compound, space group, system, theory, remark, result
monoclinic WV3Se8 (tungsten vanadium selenide), Cm, -, rVV10, -, V/N 21 Å3/atom
monoclinic NbWAl6 intermetallic, C2/m, "(010) surface, 3.9 Å thick layer", r2SCAN, -, electronic density of states near the Fermi level (within about 0.2 eV) 0.754 states/eV per atom
tetragonal YRuZn2 intermetallic, I4/mmm, "(100) surface, 4.0 Å thick layer", r2SCAN, -, workfunction 2.6 eV
rhombohedral Ni2Cu4Al intermetallic, R3m, -, LDA, doubtful: it includes the strain energy of another functional's geometry, E_form 0.0 eV atom⁻¹
tetragonal AuAg2In intermetallic, I-4m2, "Cd incorporated on the In sublattice (CdIn), 1 out of 8", HSE06, -, electronic density of states near the Fermi level (within about 0.4 eV) 0.276 states/eV per atom
rhombohedral CdHg3Te4 (cadmium mercury telluride), R3m, "neutral vacancy on the Hg sublattice (VHg) (site 1 of 3), 32-atom cell, chemical potentials of the pure elements", PBEsol+D3, doubtful: it includes the strain energy of another functional's geometry, E_form 2.1 eV
monoclinic GaHg2CuTeS3, Cm, -, PBEsol, -, E_form -0.3 eV atom⁻¹
WSi4C5, R3m, "Sn substituting for Si (site 4 of 4), 1 in 16", HSE06, "doubtful: the cells may differ in a second way, such as a distortion that only some of them made, so their differences needn't come from the stated change", electronic density of states near the Fermi level (within about 0.4 eV) 0.174 states/eV per atom
InGaN2 (indium gallium nitride), -, "slab cut parallel to the (100) plane, approximately 8 Å in thickness, {11-20}-oriented in the parent hexagonal frame, yttrium in place of the outermost indium", r2SCAN, -, VBM depth below vacuum 4.0 eV
cubic In2Y6NO, Fm-3m, "neutral vacancy on the O sublattice (VO), 40-atom cell, chemical potentials of the pure elements", HSE06, doubtful: it includes the strain energy of another functional's geometry, E_form 6.7 eV
trigonal Zn4Cd2S3Te3, P3m1, "Sb incorporated on the Cd sublattice (SbCd) (next to 3 S and 1 Te), 1 out of 8", MACE-MPA-0+D3(BJ) (machine-learned potential), -, substitution energy E_sub 1.9 eV
PdPt3Te7Se, P1, -, r2SCAN, -, "PdPt3Se8–PdPt3Te8 mixing energy (R-3 endmembers as reference) 3.618 meV atom⁻¹; νH 0.356; longitudinal acoustic velocity (polycrystalline average) 3.757 km s⁻¹; speed of sound (shear waves, polycrystal) 1.775 km s⁻¹; Debye temperature from elastic wave velocities 206.4 K"
rhombohedral KHfS2 (potassium hafnium sulfide), R-3m, -, PBEsol, -, V/N 21 Å3/atom
monoclinic Zr6CN4O, C2, -, MACE-MPA-0 (machine-learned potential), -, "speed of sound (shear waves, polycrystal) 4.235 km s⁻¹; Debye temperature from elastic wave velocities 606.6 K"
tetragonal Mn2AlSi (manganese aluminum silicide), P4/mmm, "As incorporated on the Si sublattice (AsSi), 1 out of 8", PBEsol+DMFT, -, largest screened d-shell local moment in the paramagnetic phase 0.966 Bohr magnetons; maximum short-time (τ = 0) d-shell moment 2.100 Bohr magnetons
trigonal Pt3Sn2S2Se8, P3m1, "Te incorporated on the S sublattice (TeS) (next to 3 Pt), 1 out of 6", rVV10, -, substitution energy E_sub 0.1 eV
tetragonal HfTa2Ge2 (hafnium tantalum germanide), P4/mbm, "(100) surface, 10.4 Å thick layer", LDA, -, electronic density of states near the Fermi level (within about 0.2 eV) 0.687 states/eV per atom
tetragonal IrPdGe (iridium palladium germanide), P4/nmm, "(100) surface, 3.8 Å thick layer", WC, -, computed band gap 0.0 eV
triclinic W4Ni3 intermetallic, P1, "Nb incorporated on the W sublattice (NbW) (site 2 of 4), 1 out of 16", PBEsol, -, electronic density of states near the Fermi level (within about 0.4 eV) 0.916 states/eV per atom
tetragonal Al2CO, P-4m2, "neutral vacancy on the C sublattice (VC), 32-site supercell", r2SCAN, -, mean outward displacement of first-shell atoms from the defect site -0.085 Å; displacement d_max of the most displaced host atom 0.264 Å
Na2SrCoO4, I-4, "(100) surface, 5.7 Å film", r2SCAN, -, mean nearest-neighbor separation 1.976 Å; film thickness t from the outermost nuclear positions 4.615 Å; minimum interatomic distance 1.698 Å
cubic Ti3Sn intermetallic, Pm-3m, "Cd incorporated on the Sn sublattice (CdSn), 1 out of 8", rVV10+SOC, -, electronic density of states near the Fermi level (within about 0.4 eV) 1.511 states/eV per atom
cubic MgScRhZn intermetallic, F-43m, "(110) surface, 4.5 Å thick layer", r2SCAN, -, surface energy 1.2 J/m²
cubic HfZrMoZn intermetallic, F-43m, "(110) surface, 4.7 Å thick layer", PBEsol+DMFT, -, largest screened d-shell local moment in the paramagnetic phase 0.160 Bohr magnetons; maximum short-time (τ = 0) d-shell moment 1.770 Bohr magnetons; quasiparticle mass enhancement 1.039
monoclinic CdAg2GeSe2Te2, C2, "Mg incorporated on the Ag sublattice (MgAg), 1 out of 8", HSE06, -, computed widest band gap in the vicinity of the Fermi level 0.574 eV; computed E_gap (HOMO-LUMO) 0.000 eV
tetragonal BeAg2SnS4 (beryllium silver tin sulfide), I-42m, "Si incorporated on the Sn sublattice (SiSn), 1 out of 4", PBEsol, -, substitution energy E_sub -0.6 eV
trigonal NbSi4C5, P3m1, "Fe incorporated on the Nb sublattice (FeNb), 1 out of 7", r2SCAN, -, cell parameter a 3.115 Å; c-axis length 13.11 Å; average distance from the impurity site to the 4 nearest atoms 2.014 Å; relative change in volume per atom -0.871 %
monoclinic Cu2GeSe3, Cm, "P incorporated on the Ge sublattice (PGe), 1 out of 5", PBEsol, -, cell parameter a 6.740 Å; b lattice parameter 11.57 Å; c-axis length 4.042 Å; average distance from the impurity site to the 4 nearest atoms 2.400 Å; relative change in volume per atom -0.715 %
GaN (gallium nitride), -, "Re incorporated on the Ga sublattice (ReGa), 1 out of 18", PBEsol, -, substitution energy E_sub 5.2 eV
tetragonal Rh4Pt5Zn intermetallic, P4/mmm, "(110) surface, 5.8 Å thick layer", TM, -, workfunction 5.3 eV
tetragonal PtNiCu2 intermetallic, I4/mmm, -, PBEsol+DMFT, -, largest screened d-shell local moment in the paramagnetic phase 0.392 Bohr magnetons; maximum short-time (τ = 0) d-shell moment 1.017 Bohr magnetons
Sc4AuZn3, P4/mmm, "Li substituting for Zn (site 3 of 3), 1 in 12", r²SCAN+SOC, -, substitution energy E_sub 1.0 eV